Simulation summary

With HSE06, we obtain for a (101̄0)-cut slab of Co1 Pt1 (ca. 9 Å thick, outermost platinum exchanged for aluminum) a work function of 4.97 eV. Calculations on BaIrGe (P213) with r²SCAN-L (remark: doubtful: it includes the strain energy of another functional's geometry) yield a formation energy of -0.66 eV/atom.